Calculated properties

With vdW-DF2, we obtain for cubic TiRuRhGe (F4̄3m) an atomic volume of 15.4 A^3/atom. Calculations on tetragonal LaTi₂Si₂N (I4/mmm) with DFT (PBEsol) yield a bulk resistivity at room temperature of 91.2 uOhm cm. With SevenNet-l3i5 (machine-learned potential), we obtain for tetragonal Y₂AsO₂ (I4/mmm) an E_f of -2.67 eV per atom. With EAM (force field), we obtain for rhombohedral Ti₂CoAl₃ (R3̄m) (under an applied pressure of 2 GPa) (remark: doubtful: it relaxed to a cell whose proportions differ from the given one's by over 8%) an atomic volume of 15.7 A^3/atom. With WC, we obtain for cubic TiIrBi (F4̄3m) an atomic volume of 20.3 A^3/atom. Calculations on rhombohedral Ag₃AuSe₂ (R32) (uniaxial strain ε = -1% along [112̄0]) with DFT (r2SCAN) yield a lowest zone-center optical phonon frequency (negative if imaginary) of 51.83 1/cm. Calculations on orthorhombic GaTeS (Cmcm) (under an applied pressure of 4.5 GPa) with DFT (PBEsol) yield a N(E) within ~0.2 eV of EF of 0.306 states/eV per atom. Calculations on orthorhombic Sr₂ThS₄ (Cmmm) with DFT (PBEsol) yield an E_f of -2.08 eV per atom. With SevenNet-l3i5 (machine-learned potential), we obtain for trigonal SrZrP₂O₈ (P3̄) a bulk modulus B of 68 GPa. Calculations on La2PtAl3 (R-3m) (at 0.5 GPa) with HSEsol yield a lowest zone-center optical phonon frequency (negative if imaginary) of 85.67 1/cm. Calculations on Rb2InLaS4 (P2/m) with hybrid DFT (HSE06) yield a calculated energy band gap of 2.18 eV. With HISS, we obtain for tetragonal Cs₂CaZnAs₂ (P4̄m2) an atomic volume of 32.4 A^3/atom. With vdW-DF-cx, we obtain for orthorhombic Mn₂CoB₂ (Cmmm) a net spin moment of 1.11 Bohr magnetons per atom. With optB86b-vdW, we obtain for monoclinic Hf₂TiNbN₄ (P2/m) (remark: doubtful: it includes the strain energy of another functional's geometry) an E_f of -1.76 eV per atom. Calculations on rhombohedral MgCd₃Ge₂O₈ (R3̄m) with DFT (r2SCAN) yield a mh* (harmonic average over directions) of 1.188 m₀. With DFT (LDA), we obtain for orthorhombic TiAu₅ (Cmmm) (under an applied pressure of 15 GPa) a N(E) within ~0.2 eV of EF of 0.808 states/eV per atom, a spin polarization ratio near the Fermi energy of 12.68 % and a largest on-site spin moment of 0.243 Bohr magnetons. Calculations on trigonal Pb₃SeTe₂ (P3̄m1) with DFT (LDA) (remark: without LO-TO splitting) yield a top zone-centre optical mode of 134 1/cm. Calculations on hexagonal CsAgTe (P6₃/mmc) with hybrid DFT (HSE06) yield a calculated energy band gap of 1.36 eV. With DFT (r2SCAN), we obtain for tetragonal K₄Ca₄BiAs₃ (I4mm) (remark: doubtful) a mh* (harmonic average over directions) of 4.148 m₀. Calculations on rhombohedral MgCN₂ (R3̄m) (+1% [0001] uniaxial strain, lateral dimensions fixed) with GW (G₀W₀@r2SCAN) yield a calculated Eg (direct) of 6.765 eV. Calculations on orthorhombic Li₃Cl₂At (Imm2) with AM05 yield an atomic volume of 25.3 A^3/atom. With DFT (r2SCAN), we obtain for trigonal CsLiGeF₆ (P312) (biaxially strained by -3% in the (0001) plane) a lowest zone-center optical phonon frequency (negative if imaginary) of 51.43 1/cm. With rVV10, we obtain for monoclinic PtNiTe₄ (C2/m) an atomic volume of 25.4 A^3/atom. With WC, we obtain for SrMgAg2AlIn (C2/m) (remark: doubtful: it includes the strain energy of another functional's geometry) an excess enthalpy over a mechanical mixture of P3̄m1 SrMgAg₂In₂ and P3̄m1 SrMgAg₂Al₂ of -1.749 meV per atom. With DFT (PBEsol), we obtain for tetragonal MgAgCu (P4/nmm) (remark: doubtful: it relaxed to a cell whose proportions differ from the given one's by over 8%) an E_f of -0.09 eV per atom. Calculations on Au2Cd3 (P-3m1) with DFT (LDA) yield a N(E) within ~0.2 eV of EF of 0.324 states/eV per atom. With DFT (PBEsol), we obtain for hexagonal VFeSb (P6₃/mmc) (uniaxial strain ε = -3% along [11̄00]) an a of 4.262 angstrom, a length of lattice vector c of 5.217 angstrom, a density of 9.030 g cm⁻³, an average distance from each atom to its closest neighbor of 2.515 angstrom, a shortest bond length from Sb to its first coordination sphere of 2.469 angstrom and a longest Sb–X distance (X = first-shell neighbor) of 2.832 angstrom. With DFT (r2SCAN), we obtain for tetragonal WFe₂Ni (P4/mmm) (under an applied pressure of 5 GPa) an a of 3.582 angstrom, a length of lattice vector c of 3.622 angstrom, a density of 12.66 g cm⁻³, an average distance from each atom to its closest neighbor of 2.533 angstrom, a shortest bond length from W to its first coordination sphere of 2.533 angstrom and a longest W–X distance (X = first-shell neighbor) of 2.547 angstrom. With HISS, we obtain for monoclinic Rb₂ZrCl₂Br₄ (C2/m) (constrained to the Rb₂TiCl₂Br₄ lattice) a calculated energy band gap of 4.48 eV. Calculations on trigonal MgLaCu₂Zn₂ (P3̄m1) (constrained to the MgLaAu₂Zn₂ lattice) with DFT (r2SCAN) yield an average distance from each atom to its closest neighbor of 2.775 angstrom and a mean distance d_avg of the 10 nearest atoms from the Cu site of 2.937 angstrom. Calculations on KScTe2 (R-3m) with WC yield a lowest zone-center optical phonon frequency (negative if imaginary) of 94.31 1/cm. With hybrid DFT (HSE06), we obtain for trigonal RbLiZnTe₂ (P3m1) a calculated Eg (direct) of 1.622 eV.